Computed values

BiSbSe3 (R3m, #160), two-dimensional crystal, N = 2 layers by HSEsol -> theoretical smallest direct gap 0.798 eV
ordered Sn0.125Ge0.125Si0.75O2 (C2/m, #12) by SevenNet-l3i5 (machine-learned potential) -> ΔH_f -2.30 eV per atom
Bi2O2Se (I4/mmm), (101) surface, 7.4 Å film by HSE06@PBE -> theoretical band gap E_g 2.54 eV
S3Ti (P21/m, #11), -1% biaxial strain in the (001) plane by WC -> theoretical HOMO-LUMO energy gap ΔE_HL 0.058 eV
AsSSbTe2 (R3m, #160), two-dimensional crystal, thickness 1 layer by PBE0@PBE -> theoretical band gap E_g 1.74 eV
GeN2OSi (Cm, #8), phosphorus at the oxygen position (P_{O}) (next to 2 Si), substituted fraction x = 1/6 by HSE06@PBE -> theoretical HOMO-LUMO energy gap ΔE_HL 2.150 eV, net spin magnetic moment per cell 1 μB, maximum spin magnetic moment on a single atom 0.286 μB
wurtzite AlAs (P63mc, #186), tellurium at the arsenic position (Te_{As}), substituted fraction x = 1/24 by PET-MAD-S 1.6 (machine-learned potential) -> substitution energy E_sub 0.14 eV
alpha-cristobalite SiO2 (P41212), (001) surface, 5.3 Å film by WC (remark: doubtful: it includes the strain energy of another functional's geometry) -> surface energy 1.96 J m⁻² [observed: SiO2 (amorphous, fused silica): mean surface energy 0.3 J/m² (approximate, solid-vapour)]
BiSb3SeTe5 (Cm, #8), two-dimensional crystal, thickness 1 layer by PET-OMat-S+D3(BJ) (machine-learned potential) -> energy of cleavage 0.39 J m⁻²
H-BLaO3(010) slab (P21/m, #11), 10.3 Å thick layer by PW91 -> theoretical smallest direct gap 3.878 eV
ordered AlP0.4As0.6(100) slab (I-4m2, #119), 7.9 Å thick layer by PET-OMat-S (machine-learned potential) -> surface energy 0.76 J m⁻²
Ag3CuHf2Sc2 (I4mm, #107) by GGA-PBE (remark: doubtful: it includes the strain energy of another functional's geometry) -> ΔH_f -0.10 eV per atom
AgGaO2(11-20) slab (P3m1, #156), 4.8 Å thick layer by MACE-MPA-0 (machine-learned potential) (remark: doubtful: the cells may differ in a second way, such as a distortion that only some of them made, so their differences needn't come from the stated change) -> surface energy 0.13 J m⁻²
Nb2Se6Ta (C2/m, #12) by PBE+D3(BJ) -> length of lattice vector a 17.88 Å, unit cell dimension b 3.426 Å, length of lattice vector c 6.102 Å, volumetric mass density 7.470 g/cm^3, mean nearest-neighbour distance 2.572 Å, lattice angle β of the conventional cell 90.34 degrees
ordered Sn0.5GeSi1.5N4 (Pm, #6) by r²SCAN -> length of lattice vector a 7.802 Å, unit cell dimension b 3.043 Å, length of lattice vector c 7.935 Å
NiAs-type PV(10-10) slab (P63/mmc, #194), 10.7 Å thick layer by GGA-PBEsol -> density of electronic states g(E) within roughly 0.2 eV on either side of the Fermi level 0.872 states/eV per atom
Ag3InO2 (R-3m, #166), nickel at the indium position (Ni_{In}), substituted fraction x = 1/4 by r²SCAN -> density of electronic states g(E) within roughly 0.4 eV on either side of the Fermi level 0.181 states/eV per atom, spin polarisation of the electronic states near the Fermi level -62.75 %, net spin magnetic moment per cell 0.893 μB, maximum spin magnetic moment on a single atom 0.787 μB
BrCdS2Sb(010) slab (C2/m, #12), 3.9 Å thick layer by WC (remark: doubtful: it includes the strain energy of another functional's geometry) -> surface energy 0.25 J m⁻²
ordered W0.25Mo0.75S2 (Cm, #8), two-dimensional crystal, thickness 1 layer by HSE06@PBE -> theoretical band gap E_g 2.28 eV
BaH6Pb(11-20) slab (R-3m, #166), 7.2 Å thick layer by WC -> VBM depth below vacuum 4.71 eV
MoS2Se2Ti (P3m1, #156), arsenic at the selenium position (As_{Se}) (next to 3 Ti), substituted fraction x = 1/8 by r2SCAN+rVV10 -> density of electronic states g(E) within roughly 0.4 eV on either side of the Fermi level 0.277 states/eV per atom
CdMg2O3(010) slab (Immm, #71), 4.5 Å thick layer by GGA-PBE -> mean nearest-neighbour distance 2.169 Å, z_max − z_min of the slab's atomic positions 2.571 Å, minimum interatomic distance 2.120 Å
As4HfMg2Si (I-4, #82) by GGA-PBEsol -> harmonic mean of the directional hole effective masses 1.367 m₀, G_H 14.55 GPa, isotropic Young's modulus in the Voigt–Reuss–Hill (VRH) scheme 40.38 GPa, largest normal-mode wavenumber at the simulation cell's Brillouin-zone center 370.4 1/cm, E_mix (ref. MgSiAs2 and MgHfAs2, both I-42d) 34.45 meV/atom, Hill-averaged Poisson ratio 0.387
GaAl5N6 (P31m), C substituting for N (site 2 of 3), 1 in 18 by r²SCAN -> substitution energy E_sub 4.95 eV
ScCuS2 (P3m1), (11-20) surface, 3.7 Å film by GGA-PBEsol -> electron affinity χ 3.76 eV
ZrSeTe (P3m1) by PBE+D3(BJ) -> density of electronic states g(E) within roughly 0.2 eV on either side of the Fermi level 0.257 states/eV per atom, ⟨v_F⟩ 4.225 10⁵ m/s
InGaSe2 (P-3m1) by PET-OMat-S+D3(BJ) (machine-learned potential) (remark: without LO-TO splitting) -> highest optical phonon frequency at Γ 260 1/cm
ordered Hf0.25Ti0.25Zr0.5O2 (I-42m, #121), niobium at the hafnium position (Nb_{Hf}), substituted fraction x = 1/5 by r²SCAN (remark: doubtful) -> substitution energy E_sub 3.41 eV
wurtzite AsIn(10-10) slab, 3.7 Å thick layer by SevenNet-l3i5 (machine-learned potential) -> surface energy 0.37 J m⁻² [observed: AsIn (F-43m): surface energy 0.43 J/m² (single crystal, (110) face, indentation)]
O4SiZr (Cmmm, #65) by GGA-PBE -> G_H 121.1 GPa, isotropic Young's modulus in the Voigt–Reuss–Hill (VRH) scheme 309.2 GPa [observed: O4SiZr (phase not stated): shear modulus 109 GPa (isotropic average); O4SiZr (zircon, I41/amd): Young's modulus 165 GPa (ceramic, 298 K)]
Cu3In2AlO6 (C2/m), (100) surface, 10.1 Å film by GGA-PBEsol -> mean nearest-neighbour distance 1.878 Å, z_max − z_min of the slab's atomic positions 8.523 Å, minimum interatomic distance 1.784 Å
ordered Ge0.5Si0.5S2 (I-4, #82), gallium at the germanium position (Ga_{Ge}), substituted fraction x = 1/5 by GGA-PBE -> substitution energy E_sub 0.45 eV